First-principles data

* MnPd3Ga2 (P2/m): r2SCAN magnetic moment 0.00 μB per atom